Q: What does r²SCAN+rVV10 give for monoclinic C13H13ClO5 (space group C2, monoclinic)?
A: The ΔE(VB1–VB2) is 0.00 eV.

Q: What does r²SCAN+rVV10 give for monoclinic ordered Ba3Sb1.5As0.5 (space group P21/c, monoclinic)?
A: The elastic constant C44 is 10.1 GPa, the elastic constant C55 is 4.5 GPa, the elastic constant C66 is 12.9 GPa, the elastic constant C15 is -0.4 GPa, the elastic constant C25 is -1.5 GPa and the elastic constant C35 is 1.0 GPa.

Q: What does r2SCAN give for Ti5C4O (space group C2/m)?
A: The 450 nm reflectance is 42 %, the 550 nm reflectance is 39 %, the 633 nm reflectance is 36 % and the 650 nm reflectance is 36 %.

Task: estimate the r2SCAN result for hexagonal Ti4InGaC2 (space group P-6m2, hexagonal).
Answer: Ga NQCC (absolute value) 66.6 MHz, max. NQR freq. (Ga) 33.3 MHz, carbon electric field gradient (Vzz) 0.24 ×10²¹ V/m² and quadrupole asymmetry parameter for carbon 0.00

Task: estimate the r2SCAN result for tetragonal Sr2NiPd3Sb4 (space group P-4m2, tetragonal).
Answer: V/N 22.9 A^3/atom

Task: estimate the r2SCAN result for tetragonal Ta5B2P (space group I4/mcm, tetragonal).
Answer: bulk elastic modulus 267 GPa

Task: estimate the r2SCAN result for SrCu2Zn3 (space group Cmcm).
Answer: interband ε2 at 3 eV 7.3 and interband ε2 at 5 eV 4.0

Task: estimate the r2SCAN result for monoclinic Ag7Te3S (space group Cm, monoclinic).
Answer: Ag 4d PDOS at EF (states/eV/Ag atom) 0.13, Te 5s PDOS at EF (states/eV/Te atom) 0.007, Te 5p PDOS at EF (states/eV/Te atom) 0.84 and S 3p PDOS at EF (states/eV/S atom) 0.44

Q: What does r2SCAN give for monoclinic Sr2CaTaO6 (space group C2/m, monoclinic)?
A: The ⟨q_Bader⟩(Sr) is 1.63 e, the ⟨q_Bader⟩(Ca) is 1.57 e, the ⟨q_Bader⟩(Ta) is 3.00 e and the ⟨q_Bader⟩(O) is -1.31 e.

Q: What does r2SCAN give for monoclinic Sc3NTe3 (space group P21/c, monoclinic)?
A: The CBM effective mass is 1.30 m₀.

Q: What does r2SCAN give for CaLaN4 (space group C2)?
A: The ε′(633 nm) is -4.2 and the optical dielectric constant (imaginary part, 633 nm) is 1.0.

Q: What does r2SCAN give for K2SeO4 (space group Pnma)?
A: The electron mass parallel to the b-axis is 0.58 m₀, the me* along a is 0.60 m₀ and the conduction-band effective mass along c is 0.61 m₀.

Task: estimate the HSE06 result for UV2O8 (space group Pnma).
Answer: calculated electronic band gap 3.92 eV

Task: estimate the r²SCAN+U result for CoPO4 (space group Cmcm).
Answer: band-gap shift per unit pressure -2.4 meV/GPa, calculated change in band gap per unit volumetric strain 0.23 eV, calculated volume deformation potential of the minimum direct band gap -0.74 eV, normalized volume derivative of the magnetic moment, (V/M)(dM/dV) 0.01 and bulk modulus 95.7 GPa

Q: What does r²SCAN+rVV10 give for Tl2PuBr2Cl4 (space group C2/m)?
A: The me* along a is 5.8 m₀ and the electron mass parallel to the b-axis is 19 m₀.

Task: estimate the r²SCAN+rVV10 result for rhombohedral K4La3YS8 (space group R-3m, rhombohedral).
Answer: me* in the ab plane 0.69 m₀ and conduction-band effective mass along c 0.87 m₀